First-principles data

Task: estimate the DFT-r2SCAN result for Cu at the Σ13 (431)[-111] symmetric tilt grain boundary in bcc Mo (one solute atom per 1.01 nm²) (remark: this method missed its lab check).
Answer: segregation energy from a substitutional site in bulk Mo (negative if bound) (most stable site) -0.73 eV